non-crystalline InGaZnO4 formed by cooling at 270 kelvin per picosecond, O atom (bonded to 2 In, 1 Ga and 1 Zn; 2.78 Å from the defect) at an O vacancy with one H 3.5 Å away (charge -1; as H on metal; the missing O was bonded to 1 In and 3 Zn; the metals nearest to the vacant site are In at 1.6 Å, In at 1.8 Å, Zn at 2.0 Å, Zn at 3.6 Å and In at 3.9 Å)
functional: HSE06 on r2SCAN geometries
remark: such values missed their lab check; a learned potential made the glass; metals trap two of the electrons, and in HSE06 such forms are almost never as stable as charge +1; includes a lasting rearrangement of the glass; the sign means little, as η is near 1
¹⁷O quadrupole coupling C_Q (eQV_zz/h): -3.49 MHz

non-crystalline Ga-Zn oxide of metal composition Ga:Zn = 2:1, O atom (bonded to 3 Ga; 3.19 Å from the defect) at an O vacancy holding one H (charge -1; as H on metal; the missing O was bonded to 3 Ga; nearest metals Ga at 1.6 Å, Ga at 1.7 Å, Ga at 2.2 Å, Zn at 3.3 Å and Ga at 3.5 Å)
functional: DFT (r2SCAN)
remark: such values missed their lab check; a learned potential made the glass; metals trap two of the electrons
¹⁷O quadrupole coupling C_Q (eQV_zz/h): 5.51 MHz
quadrupolar asymmetry: 0.42

amorphous phase of In-Ga-Zn-O with 2:1:3 cation stoichiometry, O atom (bonded to 3 In and 1 Zn; 3.80 Å from the defect) at an O vacancy (charge 0; the missing O was bonded to 2 In and 2 Zn; nearest metals In at 1.6 Å, Zn at 1.8 Å, In at 2.3 Å, Zn at 2.5 Å and Zn at 3.4 Å)
functional: HSE06 on r2SCAN geometries
remark: such values missed their lab check; a learned potential made the glass
¹⁷O quadrupole coupling C_Q (eQV_zz/h): 2.31 MHz

Ga2O3 in the amorphous phase, O atom (bonded to 3 Ga at 1.83 to 2.02 Å), defect-free, quenched sample 6
functional: r2SCAN with semicore states
remark: such values missed their lab check; a learned potential made the glass
¹⁷O quadrupole coupling C_Q (eQV_zz/h): 5.62 MHz

non-crystalline In-Zn oxide of metal composition In:Zn = 5:1, O atom (bonded to 3 In and 1 Zn; 3.39 Å from the defect) at an O vacancy (charge +2; the missing O was bonded to 3 In; nearest metals In at 2.5 Å, In at 2.6 Å, In at 2.6 Å, In at 3.4 Å and In at 3.4 Å)
functional: LAK on r2SCAN geometries
remark: such values missed their lab check; a learned potential made the glass
¹⁷O quadrupole coupling C_Q (eQV_zz/h): 2.42 MHz

non-crystalline In-Ga oxide of metal composition In:Ga = 3:1, O atom (neighbours In at 2.12 Å (which has 5 O), In at 2.16 Å (5 O), In at 2.27 Å (5 O), In at 2.34 Å (4 O); 3.14 Å from the defect) at an O vacancy with one H 2.3 Å away (charge -1; as H on metal; the missing O was bonded to 4 In; the metals nearest to the vacant site are Ga at 1.6 Å, In at 2.2 Å, In at 2.3 Å, In at 2.6 Å and In at 3.7 Å)
functional: DFT (r2SCAN)
remark: such values missed their lab check; a learned potential made the glass; it may ionize in a larger cell; metals trap two of the electrons, and in HSE06 such forms are almost never as stable as charge +1
¹⁷O quadrupole coupling C_Q (eQV_zz/h): -2.27 MHz
quadrupolar asymmetry: 0.67

non-crystalline Ga-Zn oxide of metal composition Ga:Zn = 1:1, O atom (bonded to 2 Ga and 1 Zn; 2.62 Å from the defect) at interstitial H (charge -1; as a hydroxyl; nearest metals Zn at 2.2 Å, Zn at 2.5 Å, Ga at 2.7 Å, Ga at 2.8 Å and Ga at 3.0 Å)
functional: LAK on r2SCAN geometries
remark: such values missed their lab check; a learned potential made the glass; metals trap two of the electrons
¹⁷O quadrupole coupling C_Q (eQV_zz/h): 4.58 MHz

non-crystalline In-Zn oxide of metal composition In:Zn = 2:1, O atom (bonded to 1 In and 3 Zn; to 2 In and 2 Zn without the defect; 2.52 Å from the defect) at an O vacancy (charge +2; the missing O was bonded to 2 In and 2 Zn; nearest metals Zn at 2.0 Å, In at 2.2 Å, Zn at 2.3 Å, In at 2.4 Å and In at 3.6 Å)
functional: LAK on r2SCAN geometries
remark: such values missed their lab check; a learned potential made the glass; includes a lasting rearrangement of the glass; the sign means little, as η is near 1
¹⁷O quadrupole coupling C_Q (eQV_zz/h): -3.31 MHz

amorphous phase of In-Ga-Zn-O with 10:1:1 cation stoichiometry, O atom (bonded to 3 In and 1 Ga; 3.79 Å from the defect) at two interstitial H from a split H2 (charge 0; as one H on metal and a hydroxyl; the metals nearest to either H are In at 1.9 Å, In at 2.0 Å, In at 2.5 Å, In at 2.6 Å and In at 2.7 Å)
functional: HSE06 on r2SCAN geometries
remark: such values missed their lab check; a learned potential made the glass
¹⁷O quadrupole coupling C_Q (eQV_zz/h): 3.09 MHz

amorphous In-Ga-Zn oxide (In:Ga:Zn = 1:2:1), O atom (bonded to 1 In, 1 Ga and 1 Zn; to 1 In, 2 Ga and 1 Zn without the defect; 3.26 Å from the defect) at an O vacancy holding one H (charge -1; as H on metal; the missing O was bonded to 1 In, 1 Ga and 1 Zn; nearest metals Zn at 1.7 Å, Ga at 1.9 Å, In at 2.6 Å, Ga at 3.0 Å and Ga at 3.4 Å)
functional: DFT (r2SCAN)
remark: such values missed their lab check; a learned potential made the glass; it may ionize in a larger cell; metals trap two of the electrons, and in HSE06 such forms are almost never as stable as charge +1
¹⁷O quadrupole coupling C_Q (eQV_zz/h): 4.93 MHz
quadrupolar asymmetry: 0.78

amorphous phase of In-Ga-Zn-O with 2:1:1 cation stoichiometry, O atom (bonded to 3 In and 1 Ga; 3.11 Å from the defect) at interstitial H (charge +1; as a hydroxyl; nearest metals In at 2.5 Å, In at 2.5 Å, Ga at 2.5 Å, Ga at 2.5 Å and In at 2.9 Å)
functional: HSE06 on r2SCAN geometries
remark: such values missed their lab check; a learned potential made the glass
¹⁷O quadrupole coupling C_Q (eQV_zz/h): -2.62 MHz

non-crystalline In-Ga oxide of metal composition In:Ga = 1:2, O atom (of a hydroxyl; neighbours Ga at 1.88 Å (which has 5 O), Ga at 1.88 Å (5 O); H at 0.977 Å; 0.98 Å from the defect) at interstitial H (charge -1; as a hydroxyl; nearest metals Ga at 2.4 Å, Ga at 2.4 Å, Ga at 2.5 Å, In at 2.6 Å and Ga at 3.1 Å)
functional: DFT (r2SCAN)
remark: such values missed their lab check; a learned potential made the glass; metals trap two of the electrons, and in HSE06 such forms are almost never as stable as charge +1; includes a lasting rearrangement of the glass
¹⁷O quadrupole coupling C_Q (eQV_zz/h): 6.86 MHz
quadrupolar asymmetry: 0.78

non-crystalline In-Zn oxide of metal composition In:Zn = 1:5, O atom (bonded to 2 In and 2 Zn at 1.91 to 2.20 Å), defect-free, quenched sample 4
functional: r2SCAN with semicore states
remark: such values missed their lab check; a learned potential made the glass; the sign means little, as η is near 1
¹⁷O quadrupole coupling C_Q (eQV_zz/h): 1.19 MHz

amorphous In-Ga-Zn oxide (In:Ga:Zn = 1:4:1), O atom (bonded to 1 In and 2 Ga; 3.18 Å from the defect) at interstitial H (charge -1; as a hydroxyl; nearest metals Ga at 2.3 Å, Zn at 2.6 Å, Ga at 2.6 Å, In at 2.8 Å and Zn at 2.9 Å)
functional: HSE06 on r2SCAN geometries
remark: such values missed their lab check; a learned potential made the glass; metals trap two of the electrons, and in HSE06 such forms are almost never as stable as charge +1; includes a lasting rearrangement of the glass
¹⁷O quadrupole coupling C_Q (eQV_zz/h): 5.23 MHz

non-crystalline Ga-Zn oxide of metal composition Ga:Zn = 1:5, O atom (bonded to 1 Ga and 2 Zn; 3.26 Å from the defect) at an O vacancy (charge +2; the missing O was bonded to 1 Ga and 3 Zn; nearest metals Ga at 2.0 Å, Zn at 2.1 Å, Zn at 2.6 Å, Zn at 2.7 Å and Ga at 3.2 Å)
functional: DFT (r2SCAN)
remark: such values missed their lab check; a learned potential made the glass
¹⁷O quadrupole coupling C_Q (eQV_zz/h): 6.00 MHz
quadrupolar asymmetry: 0.09

amorphous In-Ga-Zn oxide (In:Ga:Zn = 1:1:2), O atom (bonded to 2 Ga and 1 Zn; 2.95 Å from the defect) at an O vacancy holding one H (charge -1; as H on metal; the missing O was bonded to 1 In, 1 Ga and 1 Zn; nearest metals Ga at 1.7 Å, In at 2.2 Å, Zn at 2.4 Å, Zn at 3.1 Å and Zn at 3.2 Å)
functional: LAK on r2SCAN geometries
remark: such values missed their lab check; a learned potential made the glass; it may ionize in a larger cell; metals trap two of the electrons, and in HSE06 such forms are almost never as stable as charge +1
¹⁷O quadrupole coupling C_Q (eQV_zz/h): 4.15 MHz